Relaxed structures from a DFT study of Al(acac)(CH3) adsorbed on Ru(10-11)

They can include metastable forms and reference structures, such as a clean host or a free molecule. Learned potentials proposed many of the starting structures, and made any amorphous part.

A slab (AlC6H10O2Ru56), relaxed in rev-vdW-DF2 with the first 28 atoms held:
75
Lattice="9.7555 0 0 -4.8777 9.4871 0 0 0 25" pbc="T T F"
Ru 3.493 0 6
Ru 8.371 1.355 6
Ru 3.493 2.711 6
Ru -1.385 4.066 6
Ru 3.493 5.421 6
Ru -1.385 6.777 6
Ru 3.493 8.132 6
Ru 0.866 0 6.343
Ru 5.743 1.355 6.343
Ru 0.866 2.711 6.343
Ru 5.744 4.066 6.343
Ru 0.866 5.421 6.343
Ru 5.744 6.777 6.343
Ru 0.866 8.132 6.343
Ru 7.241 0 8.058
Ru 2.363 1.355 8.058
Ru 7.241 2.711 8.058
Ru 2.363 4.066 8.058
Ru -2.515 5.421 8.058
Ru 2.363 6.777 8.058
Ru -2.515 8.132 8.058
Ru 4.614 0 8.401
Ru -0.264 1.355 8.401
Ru 4.614 2.711 8.401
Ru -0.264 4.066 8.401
Ru 4.614 5.421 8.401
Ru -0.264 6.777 8.401
Ru 4.614 8.132 8.401
Ru 1.203 2.726 10.087
Ru 1.206 5.421 10.088
Ru 1.22 0.014 10.153
Ru 6.102 1.368 10.171
Ru 6.1 4.073 10.194
Ru 6.103 6.777 10.171
Ru 1.221 8.132 10.154
Ru 8.343 0 10.484
Ru 3.474 1.381 10.5
Ru 8.359 2.7 10.455
Ru 3.475 4.072 10.53
Ru -1.397 5.44 10.459
Ru 3.477 6.762 10.502
Ru -1.415 8.143 10.485
Ru 0.166 1.38 12.123
Ru 0.144 4.069 12.099
Ru 0.171 6.759 12.123
Ru 5.025 8.157 12.136
Ru 0.152 9.472 12.136
Ru 5.002 2.685 12.2
Ru 5.003 5.459 12.2
Ru 7.277 1.347 12.438
Ru -2.479 6.8 12.436
Ru 2.353 8.151 12.424
Ru -2.523 9.479 12.421
Ru 7.312 4.067 12.45
Ru 2.352 2.706 12.567
Ru 2.351 5.436 12.572
O 4.685 2.715 14.334
O 4.69 5.432 14.335
C 3.295 2.763 14.473
C 2.646 4.077 14.527
C 3.301 5.386 14.476
Al 5.907 4.071 14.567
H 1.684 4.078 15.043
H 3.162 0.699 15.067
H 3.172 7.454 15.059
C 2.806 1.685 15.413
C 2.813 6.471 15.409
H 1.71 1.667 15.473
H 1.717 6.491 15.468
C 6.757 4.066 16.336
H 3.22 1.856 16.425
H 3.224 6.303 16.423
H 7.362 3.159 16.479
H -2.339 4.938 16.462
H 5.992 4.098 17.131

A slab (AlC6H10O2Ru56), relaxed in rev-vdW-DF2 with the first 28 atoms held:
75
Lattice="9.7555 0 0 -4.8777 9.4871 0 0 0 25" pbc="T T F"
Ru 3.493 0 6
Ru 8.371 1.355 6
Ru 3.493 2.711 6
Ru -1.385 4.066 6
Ru 3.493 5.421 6
Ru -1.385 6.777 6
Ru 3.493 8.132 6
Ru 0.866 0 6.343
Ru 5.743 1.355 6.343
Ru 0.866 2.711 6.343
Ru 5.744 4.066 6.343
Ru 0.866 5.421 6.343
Ru 5.744 6.777 6.343
Ru 0.866 8.132 6.343
Ru 7.241 0 8.058
Ru 2.363 1.355 8.058
Ru 7.241 2.711 8.058
Ru 2.363 4.066 8.058
Ru -2.515 5.421 8.058
Ru 2.363 6.777 8.058
Ru -2.515 8.132 8.058
Ru 4.614 0 8.401
Ru -0.264 1.355 8.401
Ru 4.614 2.711 8.401
Ru -0.264 4.066 8.401
Ru 4.614 5.421 8.401
Ru -0.264 6.777 8.401
Ru 4.614 8.132 8.401
Ru 1.204 2.726 10.087
Ru 1.206 5.421 10.088
Ru 1.22 0.014 10.153
Ru 6.102 1.369 10.171
Ru 6.1 4.073 10.194
Ru 6.103 6.777 10.171
Ru 1.221 8.132 10.154
Ru 8.343 0.001 10.484
Ru 3.474 1.382 10.501
Ru 8.359 2.7 10.455
Ru 3.475 4.072 10.53
Ru -1.397 5.44 10.459
Ru 3.477 6.763 10.502
Ru -1.415 8.143 10.485
Ru 0.166 1.381 12.123
Ru 0.144 4.069 12.099
Ru 0.171 6.759 12.122
Ru 5.025 8.158 12.136
Ru 0.152 9.472 12.136
Ru 5.002 2.685 12.201
Ru 5.004 5.46 12.2
Ru 7.277 1.347 12.438
Ru 7.313 4.067 12.45
Ru -2.479 6.8 12.436
Ru 2.353 8.151 12.424
Ru -2.523 9.479 12.421
Ru 2.352 2.707 12.566
Ru 2.351 5.436 12.572
O 4.684 2.719 14.336
O 4.694 5.435 14.335
C 3.294 2.769 14.473
C 2.647 4.084 14.527
C 3.304 5.392 14.476
Al 5.908 4.072 14.567
H 1.685 4.087 15.044
H 3.159 0.705 15.071
H 3.177 7.461 15.053
C 2.801 1.691 15.413
C 2.819 6.479 15.407
H 1.704 1.672 15.466
H 1.723 6.501 15.468
C 6.769 4.066 16.331
H 3.207 1.866 16.427
H 3.233 6.315 16.42
H 7.406 3.177 16.454
H -2.355 4.957 16.465
H 6.011 4.058 17.132

A slab (AlC6H10O2Ru56), relaxed in rev-vdW-DF2 with the first 28 atoms held:
75
Lattice="9.7555 0 0 -4.8777 9.4871 0 0 0 25" pbc="T T F"
Ru 3.493 0 6
Ru 8.371 1.355 6
Ru 3.493 2.711 6
Ru -1.385 4.066 6
Ru 3.493 5.421 6
Ru -1.385 6.777 6
Ru 3.493 8.132 6
Ru 0.866 0 6.343
Ru 5.743 1.355 6.343
Ru 0.866 2.711 6.343
Ru 5.744 4.066 6.343
Ru 0.866 5.421 6.343
Ru 5.744 6.777 6.343
Ru 0.866 8.132 6.343
Ru 7.241 0 8.058
Ru 2.363 1.355 8.058
Ru 7.241 2.711 8.058
Ru 2.363 4.066 8.058
Ru -2.515 5.421 8.058
Ru 2.363 6.777 8.058
Ru -2.515 8.132 8.058
Ru 4.614 0 8.401
Ru -0.264 1.355 8.401
Ru 4.614 2.711 8.401
Ru -0.264 4.066 8.401
Ru 4.614 5.421 8.401
Ru -0.264 6.777 8.401
Ru 4.614 8.132 8.401
Ru 1.203 5.436 10.087
Ru 1.205 8.131 10.087
Ru 1.225 0.001 10.171
Ru 6.098 1.356 10.154
Ru 1.22 2.725 10.153
Ru 6.102 4.079 10.171
Ru 6.1 6.784 10.194
Ru 3.463 1.366 10.485
Ru 8.343 2.711 10.484
Ru 3.474 4.092 10.5
Ru -1.396 5.411 10.455
Ru 3.475 6.782 10.53
Ru -1.397 8.151 10.459
Ru 3.477 9.473 10.502
Ru 0.147 1.381 12.136
Ru 5.03 2.695 12.136
Ru 0.166 4.091 12.123
Ru 0.144 6.78 12.099
Ru 0.171 9.47 12.122
Ru 5.002 5.396 12.2
Ru 5.003 8.17 12.2
Ru 2.399 0.023 12.436
Ru 7.23 1.375 12.424
Ru 2.354 2.703 12.421
Ru 7.277 4.057 12.438
Ru -2.443 6.778 12.45
Ru 2.352 5.416 12.567
Ru 2.351 8.146 12.571
O 4.686 5.426 14.333
O 4.691 8.143 14.334
C 3.296 5.474 14.473
C 2.647 6.787 14.526
C 3.302 8.097 14.476
Al 5.907 6.782 14.568
H 1.685 6.789 15.043
H 8.048 0.677 15.06
H 3.164 3.409 15.067
C 2.808 4.395 15.413
C 2.813 9.18 15.41
H 1.711 4.376 15.472
H 1.717 9.2 15.47
C -3.003 6.779 16.339
H 3.22 4.566 16.425
H 3.226 9.013 16.423
H -2.388 5.878 16.481
H -2.354 7.658 16.47
H 5.985 6.798 17.131

A slab (AlC6H10O2Ru56), relaxed in rev-vdW-DF2 with the first 28 atoms held:
75
Lattice="9.7555 0 0 -4.8777 9.4871 0 0 0 25" pbc="T T F"
Ru 3.493 0 6
Ru 8.371 1.355 6
Ru 3.493 2.711 6
Ru -1.385 4.066 6
Ru 3.493 5.421 6
Ru -1.385 6.777 6
Ru 3.493 8.132 6
Ru 0.866 0 6.343
Ru 5.743 1.355 6.343
Ru 0.866 2.711 6.343
Ru 5.744 4.066 6.343
Ru 0.866 5.421 6.343
Ru 5.744 6.777 6.343
Ru 0.866 8.132 6.343
Ru 7.241 0 8.058
Ru 2.363 1.355 8.058
Ru 7.241 2.711 8.058
Ru 2.363 4.066 8.058
Ru -2.515 5.421 8.058
Ru 2.363 6.777 8.058
Ru -2.515 8.132 8.058
Ru 4.614 0 8.401
Ru -0.264 1.355 8.401
Ru 4.614 2.711 8.401
Ru -0.264 4.066 8.401
Ru 4.614 5.421 8.401
Ru -0.264 6.777 8.401
Ru 4.614 8.132 8.401
Ru 1.242 0.005 10.143
Ru 6.098 4.074 10.128
Ru 1.223 5.419 10.139
Ru 6.104 1.375 10.161
Ru 1.212 2.716 10.154
Ru 6.097 6.787 10.153
Ru 1.238 8.133 10.17
Ru 3.484 1.384 10.476
Ru 8.331 2.716 10.475
Ru 3.503 4.058 10.517
Ru -1.407 5.42 10.488
Ru 3.458 6.788 10.501
Ru -1.387 8.131 10.466
Ru 3.476 9.481 10.486
Ru 4.97 0.009 12.064
Ru 0.152 1.354 12.14
Ru 5.045 8.13 12.139
Ru 0.107 4.06 12.151
Ru 4.993 5.448 12.162
Ru 0.121 6.787 12.161
Ru 4.98 2.648 12.261
Ru 2.313 2.73 12.419
Ru 7.213 4.104 12.406
Ru 2.332 5.4 12.426
Ru -2.536 6.771 12.435
Ru 2.339 0.009 12.456
Ru 7.319 1.399 12.532
Ru 2.419 8.142 12.491
O 4.393 0.307 14.09
C 4.928 1.636 14.244
Al 0.239 8.083 14.414
C 6.381 1.628 14.534
O 1.998 8.686 14.548
C 7.288 0.524 14.617
H 3.011 2.438 14.874
H 6.738 2.547 15.01
H 4.462 9.472 14.986
C 4.065 2.418 15.215
H -0.796 1.692 15.344
H 4.415 3.455 15.308
C 8.574 0.665 15.389
H -1.524 7.19 16.041
C -0.433 7.325 16.09
H 4.083 1.934 16.211
H 0.019 6.341 16.282
H 8.393 0.392 16.445
H -0.203 7.986 16.942

A slab (AlC6H10O2Ru56), relaxed in rev-vdW-DF2 with the first 28 atoms held:
75
Lattice="9.7555 0 0 -4.8777 9.4871 0 0 0 25" pbc="T T F"
Ru 3.493 0 6
Ru 8.371 1.355 6
Ru 3.493 2.711 6
Ru -1.385 4.066 6
Ru 3.493 5.421 6
Ru -1.385 6.777 6
Ru 3.493 8.132 6
Ru 0.866 0 6.343
Ru 5.743 1.355 6.343
Ru 0.866 2.711 6.343
Ru 5.744 4.066 6.343
Ru 0.866 5.421 6.343
Ru 5.744 6.777 6.343
Ru 0.866 8.132 6.343
Ru 7.241 0 8.058
Ru 2.363 1.355 8.058
Ru 7.241 2.711 8.058
Ru 2.363 4.066 8.058
Ru -2.515 5.421 8.058
Ru 2.363 6.777 8.058
Ru -2.515 8.132 8.058
Ru 4.614 0 8.401
Ru -0.264 1.355 8.401
Ru 4.614 2.711 8.401
Ru -0.264 4.066 8.401
Ru 4.614 5.421 8.401
Ru -0.264 6.777 8.401
Ru 4.614 8.132 8.401
Ru 1.222 0.011 10.144
Ru 1.196 2.72 10.08
Ru 1.231 5.42 10.143
Ru 6.114 6.793 10.13
Ru 6.096 1.376 10.17
Ru 6.118 4.058 10.183
Ru 1.215 8.133 10.16
Ru 8.339 0.005 10.486
Ru 3.478 1.377 10.507
Ru 8.356 2.71 10.486
Ru 3.485 4.044 10.519
Ru -1.398 5.425 10.485
Ru 3.462 6.777 10.478
Ru -1.393 8.135 10.489
Ru 0.174 1.368 12.133
Ru 0.186 4.055 12.107
Ru 5.025 5.459 12.084
Ru 0.161 6.766 12.145
Ru 5.012 8.142 12.133
Ru 4.988 2.723 12.228
Ru 0.143 9.476 12.153
Ru 7.257 1.327 12.427
Ru -2.524 6.821 12.418
Ru 2.357 8.142 12.43
Ru -2.53 9.468 12.421
Ru 2.356 2.684 12.535
Ru 7.341 4.059 12.506
Ru 2.402 5.433 12.541
O 4.564 3.031 14.373
H -1.391 3.881 14.446
Al 5.6 4.533 14.356
C 3.154 3.11 14.461
C 2.597 4.493 14.661
H 1.528 4.493 14.9
C 7.443 4.113 15.034
H 3.037 1.082 15.215
C 3.3 5.572 15.256
O 4.598 5.575 15.438
H 3.024 7.685 15.441
H 1.553 2.042 15.483
C 2.651 2.081 15.465
H -2.041 4.997 15.636
H 1.508 6.739 15.61
H 7.286 3.234 15.681
C 2.582 6.754 15.832
H 3.011 2.352 16.476
H 2.739 6.757 16.924
